First-principles data

Formula	System	Functional	Remark	Change in adsorbate binding energy from the clean surface (positive = weakened, negative = strengthened) [eV]
MoO2Cl2 on Mo(321) with 10.8 preadsorbed O atoms per nm²	1.11 nm² cell	r²SCAN+rVV10//rev-vdW-DF2	the same calculation in rev-vdW-DF2 missed its lab check on clean surfaces; the layer rearranges into a higher form than its reference, and a lower one may exist; an adsorbed state may be short-lived; it may split as it lands	3.73
RuH2(PF3)3* on CO-precovered Ru(0001), 5.7 CO nm⁻²	1.59 nm² cell	r²SCAN+rVV10//rev-vdW-DF2	the same calculation in rev-vdW-DF2 missed its lab check on clean surfaces; an adsorbed state may be short-lived	0.27
H adatom on Ir(111) already carrying 5.6 CO species/nm²	1.61 nm² cell	r²SCAN+rVV10//rev-vdW-DF2	the same calculation in rev-vdW-DF2 missed its lab check on clean surfaces; the clean surface's cell may differ in width	0.07
adsorbed NH3 on Rh(111) (cyclopentadienyl precoverage 1.9 nm⁻²)	1.57 nm² cell	optB88-vdW//rev-vdW-DF2	the same calculation in rev-vdW-DF2 missed its lab check on clean surfaces; the clean surface's cell may differ in width	0.23